DFT results

[r²SCAN-D4//ωB97X-D3(BJ)] the gas-phase dissociative electron attachment e⁻ + GeCl4(NMe3) → GeCl3(NMe3)⁻ (as loosely held pieces) + Cl (remark: not checked against measurements): thermochemical threshold E_th(0 K) = 0.01 eV
[PBE0-D3(BJ)//ωB97X-D3(BJ)] the gas-phase ion-pair formation e⁻ + IrCl(NH2) → Ir(NH2)⁺ + Cl⁻ + e⁻ (remark: not checked against measurements; a ground state's spin is unsure): thermochemical threshold E_th(0 K) = 8.37 eV